Computed values

Calculations on CsTaF6 (space group R-3m) with DFT-r2SCAN yield a surface energy weighted by Wulff facet area fractions of 0.11 J/m^2, a flatness of the crystal's equilibrium form of 1, an elongation of the crystal's equilibrium form of 1.22 and a formation energy of a 5 nm nanoparticle of -3.515 eV atom⁻¹.

Calculations on a (111)-oriented surface of AcNdON (space group #123) with DFT-r2SCAN yield a specific surface energy of 1.03 J/m^2.

Calculations on GdLiOSe (space group #129) with DFT-HSE06 yield a calculated bandgap energy of 3.54 eV.

Calculations on Fe4N3 (space group #139) with DFT-r2SCAN yield a maximum on-site magnetic moment of 2.95 Bohr magnetons, a saturation magnetisation μ_0M_s of 2.21 T, an absolute DOS spin polarization at E_F of 8 % and a lowest energy among non-FM spin configurations, referenced to FM of 17 meV per magnetic atom.

Calculations on AlHfSbO6 (space group P42nm) with DFT-r2SCAN yield a V/N of 11.0 Å^3/atom.

With DFT-r2SCAN, we obtain for lead dioxide (PbO2) (space group #2) a magnetization M of 0.00 μB/atom.

With HSE06 with spin-orbit coupling where it matters, over all directions, we obtain for SnO5S (space group #15) an electron effective mass of 0.61 m_0.

With DFT-r2SCAN, we obtain for Na10YSb9Te20 (space group C2/c) a D_calc of 5.21 g cm⁻³, a ΔE vs. competing phases of 8 meV/atom and a crystal binding energy relative to isolated atoms of 2.72 eV atom⁻¹.